Formula & Symmetry & Case & Method & Result \\
\hline
LaNbSi3 & P63/mmc & - & r2SCAN & volume 19.6 A^3/atom \\
ZrRhP & Pnma & - & r2SCAN & rigidity modulus 109 GPa; Young's modulus E 278 GPa \\
cubic Ag3 Bi4 La3(310) surface & #220 & - & r2SCAN & γ$_{surf}$ 0.84 J/m2 \\
sulvanite Cu$_3$NbTe$_4$ & - & - & an optimally tuned hybrid with spin-orbit coupling & calculated energy band gap 1.59 eV \\
orthorhombic Al2 B2 Mn3 & #65 & - & r2SCAN & bulk modulus 118 GPa \\
monoclinic Cd1 Mg7 S24 Zn16 & #6 & - & r²SCANh & calculated energy band gap 3.75 eV \\
tetragonal Al1 Cu3 Pt4(116) surface & #139 & - & r2SCAN & work function φ 5.05 eV \\
orthorhombic B4 Fe2 V1(001) surface & #71 & - & r2SCAN & molecular H$_2$O adsorption energy (DFT, r2SCAN) -0.56 eV \\
orthorhombic Cl9 Nb2 S4 Tl5 & #71 & hydrogen interstitial (H$_\text{i}$) & r²SCAN+rVV10, against HSE06's band edges & formation energy of H_i⁺ at the VBM 0.53 eV \\
monoclinic Fe13 Ge2(110) surface & #12 & - & r2SCAN & γ$_{surf}$ 2.28 J/m2 \\
PrOs2 & P63/mmc & - & r2SCAN & theoretical density 15.21 g/cm³; decomposition energy ΔE$_d$ (compound minus competing phases) 9 meV/atom; electronic DOS g(E$_F$) 0.97 per eV per atom \\
tetragonal LiNiVO$_4$ (lithium nickel vanadate) & #95 & (110)-oriented surface & r2SCAN & VBM depth below vacuum 5.93 eV \\